DFT results

| compound | space group | functional | remark | result |
|---|---|---|---|---|
| FeNi₆Sb | P4/mmm, no. 123 | r²SCAN | - | states at Fermi level with spin-orbit coupling 0.75 per eV per atom |
| C₁₀H₈ClN₃O₂ | P-1, no. 2 | r2SCAN with spin–orbit coupling | - | valence spin splitting 0.00 meV; valence spin splitting coefficient α 0.00 eV Å; conduction spin splitting 0.00 meV; conduction spin splitting coefficient α 0.00 eV Å |
| HgGaSeCl | P3m1, no. 156 | r2SCAN with spin–orbit coupling | - | valence spin splitting 3 meV; conduction spin splitting 4 meV; conduction spin splitting coefficient α 0.33 eV Å |
| Ca₂ZrPt₃Ge₄ | P-4m2, no. 115 | r²SCAN | metallic, and in good metals electrons carry most of the heat | bulk over shear modulus 3.35; longitudinal sound speed 4.18 km/s; transverse sound speed 1.93 km/s; mean sound speed 2.18 km/s; Debye temperature 240 K; minimum lattice thermal conductivity 0.61 W/(m K) |
| HgCdBr₂ | R-3m, no. 166 | r2SCAN+rVV10 | - | electron density of states mass 0.27 m_e; effective density of conduction states at 300 K 3.6e+18 per cm³; distance to the next conduction band 2.43 eV; hole mass 1.1 m_e; hole density of states mass 3.8 m_e; effective density of valence states at 300 K 1.9e+20 per cm³ |
| La₅Ag₄In | P4/mmm, no. 123 | r²SCAN | metallic, and in good metals electrons carry most of the heat | bulk over shear modulus 2.86; longitudinal sound speed 3.30 km/s; transverse sound speed 1.61 km/s; mean sound speed 1.81 km/s; Debye temperature 177 K; minimum lattice thermal conductivity 0.39 W/(m K) |
| Sr₂ScGeSe₅ | Cmc2₁, no. 36 | r2SCAN+rVV10 | - | bulk modulus 45 GPa |
| Zn(IO₃)₂ | P2₁, no. 4 | r²SCAN | - | elastic constant (C44) 25.7 GPa; elastic constant (C55) 26.5 GPa; elastic constant (C66) 18.1 GPa; elastic constant (C15) 0.6 GPa; elastic constant (C25) -0.8 GPa; elastic constant (C35) -1.5 GPa |
| LaMgAuZn₂ | Imm2, no. 44 | r²SCAN | - | plasma frequency 5.20 eV; rms Fermi velocity 6.26 ×10⁵ m/s; resistivity times mean free path 11.9 ×10⁻¹⁶ Ω m²; lowest plasma frequency 4.36 eV; highest plasma frequency 5.64 eV; resistivity times mean free path along best axis 10.0 ×10⁻¹⁶ Ω m² |
| C₁₀H₁₂CoNO₇P | P-1, no. 2 | r2SCAN+rVV10 | - | gap slope with pressure -127 meV/GPa; theoretical gap slope with log volume 2.71 eV; theoretical least direct gap slope with log volume 2.72 eV; log moment slope with log volume 0.00; hydrostatic bulk modulus 21.4 GPa |
| NdGeSi | Imma, no. 74 | r²SCAN | - | field gradient Vzz (Ge) -10.2 ×10²¹ V/m²; field gradient's asymmetry (Ge) 0.49; quadrupole coupling size (Ge) 48.5 MHz; highest NQR line (Ge) 7.92 MHz; field gradient Vzz (Si) -2.36 ×10²¹ V/m²; field gradient's asymmetry (Si) 0.14 |
| CaGa₆ | P4/mmm, no. 123 | r²SCAN | - | field gradient Vzz (Ca) -0.36 ×10²¹ V/m²; field gradient's asymmetry (Ca) 0.00; quadrupole coupling size (Ca) 0.355 MHz; highest NQR line (Ca) 0.076 MHz |